Simulation summary

Formula & Space group & Case & Method & Remark & Result \\
\hline
monoclinic ZrO$_2$ & - & sulfur substituting for oxygen (SO), charge +1, spin 1/2, on the O site with 3 Zr at a mean 2.09 Å, about C1 symmetry, nucleus: O with 3 Zr at 2.07 to 2.17 Å, 3.03 Å from the atom with the most spin & DFT-HSE06 & this charge is never the stable one & net p spin on the atom (in its PAW sphere) 0.019 electrons \\
non-crystalline In–Ga–Zn oxide with [In]:[Ga]:[Zn] = 5:1:6 & - & In atom (bonded to 5 O at 2.10 to 2.21 Å), quenched, defect-free, sample ID 7 & r2SCAN with semicore states & such values missed their lab check, which had only other elements; a learned potential made the glass & quadrupole coupling C_Q of ¹¹⁵In 149 MHz \\
beta-Ga$_2$O$_3$ & - & complex formed by zinc substituting for gallium and the hydrogen interstitial (Zn$_\text{Ga}$–H$_\text{i}$), 4-fold O-coordinated Ga site, mean distance 1.84 Å, total magnetic moment 1 μB for q = +1 and 0 μB for q = 0 & DD-r2SCAN & such barriers missed their lab check, and real ones can be far lower & classical capture barrier from the configuration-coordinate curves (electron capture at charge +1) 1.11 eV; Marcus capture barrier (electron capture at charge +1) 1.51 eV \\
gaseous AsCl & - & name: arsenic monochloride & binary-encounter-Bethe (BEB) theory on G0W0 levels//ωB97X-D3(BJ) & not checked against measurements & total electron-impact ionization cross section at 10 eV 0.171 Å²; total electron-impact ionization cross section at 12 eV 0.625 Å²; total electron-impact ionization cross section at 15 eV 1.84 Å²; total electron-impact ionization cross section at 20 eV 3.75 Å²; total electron-impact ionization cross section at 30 eV 6.11 Å²; total electron-impact ionization cross section at 50 eV 7.59 Å² \\
fourth transition state in the aqueous cleavage of the Si-N bond of Si(NHSiH3)(NH2)2-NHSiH3 (a cluster model of silicon nitride) by HF with H3PO4 & - & 3 further explicit waters, etchant at 1 mol/L, its parts already together, associative path; at this point: Si-N breaks & ωB97M-V/SMD//B3LYP-D4 & - & Si-N Wiberg bond order (bond to the leaving group) 0.12; intrinsic atomic orbital charge on the central Si 1.81 e; intrinsic atomic orbital charge on the leaving N -1.00 e \\
monoclinic HfO2 & P21/c & C on O's site next to La on Hf's site, on the O site with 4 Hf neighbours at a mean 2.20 Å, net spin 1 μB at charge -2 and 0 μB at charge -3, in a metastable form at charge -3 & DFT-HSE06 & the pair isn't bound at some charges; the host also self-traps holes; such energies were too low in their lab check & vertical emission energy if radiative (hole capture at charge -3) 3.00 eV; vertical photoionization energy (hole release from charge -2) 4.88 eV \\
GeO$_2$-covered Ge(001) & - & O atom (bonded to 2 Ge at 1.74 to 1.76 Å with an angle of 135°; 2.2 Å from the defect's centre; 0.2 Å into the amorphous GeO2 from the interface) at an O vacancy (charge 0; 0.9 Å into the Ge from the interface) in a stack & PBEsol ΔSCF on HSE06 geometries & atoms' shifts narrowly missed their lab check; one small model of the interface & core-level O 1s binding-energy shift (relative to the mean line inside the amorphous GeO2 without the defect) -0.71 eV; initial-state part of the O 1s shift (relative to the mean line inside the amorphous GeO2 without the defect) 0.04 eV; final-state (screening) part of the O 1s shift (relative to the mean line inside the amorphous GeO2 without the defect) -0.75 eV \\
clean GaAs(111)B-2×2 & - & reaction CBr4(g) → CBr3* + Br* (dissociative adsorption) at two atoms of one trimer (bare As and bare As), 1.66 nm² cell & transition-state theory on RPBE//r2SCAN+rVV10 & r2SCAN+rVV10 missed its lab check on barriers; a structure isn't fully relaxed; the path was followed in a higher electronic state & log10 of the rate of crossing the barrier in s⁻¹ (from the gas at 1 Torr, per free site, 400 °C) -11.6; log10 of the rate of crossing the barrier in s⁻¹ (from the gas at 1 Torr, per free site, 550 °C) -9.1; log10 of the rate of crossing the barrier in s⁻¹ (from the gas at 1 Torr, per free site, 700 °C) -7.3 \\